DFT results

Task: estimate the r2SCAN+rVV10 result for Ba2PtGa (R3m).
Answer: rigidity modulus 5 GPa and elastic modulus (E) 14 GPa

Task: estimate the r2SCAN+rVV10 result for InWO4 (P-1, No. 2).
Answer: magnetic moment 0.00 Bohr magnetons per atom

Task: estimate the HSE06 result for scheelite SrWO4 (element: Cu).
Answer: mean binding energy of copper atoms in the host's interstices -2.06 eV, relative volume change on filling with copper 28.6 % and calculated E_g after Cu filling 1.09 eV

Task: estimate the HSE06 result for luzonite-type InGa3P4.
Answer: formation energy -0.45 eV atom⁻¹